First-principles data

Ba2AgAl (R3m); PET-OMat-S (machine-learned potential); cell volume per atom 42.9 Å3/atom